r2SCAN+D3(BJ) run on C10H9BrClNO2 in P21 (remark: doubtful) finished: hole mass (harmonic mean over directions) = 4.173 m_e
DFT-PBEsol run on Ba2LaTaO6 in R-3, [1-100] axis strained by +1.5%, remaining dimensions unchanged (remark: doubtful) finished: hole mass (harmonic mean over directions) = 1.628 m_e
DFT (r2SCAN) run on smithsonite (ZnCO3) in R-3c finished: hole mass (harmonic mean over directions) = 1.684 m_e
r2SCAN+D3(BJ)-ATM run on C13H10N4O5 in C2, +1.5% biaxial strain in the (010) plane (remark: doubtful) finished: hole mass (harmonic mean over directions) = 4.617 m_e
DFT-PBEsol run on LaCN2Cl in P21/m, -3.6% biaxial strain in the (001) plane, other dimensions held (remark: doubtful) finished: hole mass (harmonic mean over directions) = 0.873 m_e
TM run on MgSbSe3 in R-3 finished: hole mass (harmonic mean over directions) = 0.973 m_e
DFT (r2SCAN) run on PbHg2ZnTe4 in P-4m2 finished: hole mass (harmonic mean over directions) = 0.643 m_e
optPBE-vdW run on C5H16N2O10P2 in P-1, under 1 GPa pressure (remark: doubtful: the cell isn't fully relaxed) finished: hole mass (harmonic mean over directions) = 7.910 m_e
BLYP run on Sn2MgO3 in Pmn21, +2% biaxial strain in the (001) plane, other dimensions held finished: hole mass (harmonic mean over directions) = 0.732 m_e
DFT (LDA) run on YAu3O6 in C2/m finished: hole mass (harmonic mean over directions) = 1.357 m_e
optB86b-vdW run on C6H8N2O2 in P21/c, under 8 GPa pressure finished: hole mass (harmonic mean over directions) = 1.795 m_e
DFT (r2SCAN) run on PbSi4O9 in P-6c2 finished: hole mass (harmonic mean over directions) = 2.861 m_e, shear modulus (Hill average) = 62.23 GPa, Young's modulus (Hill average) = 164.2 GPa, elastic constant C11 = 238.0 GPa, elastic constant C12 = 82.45 GPa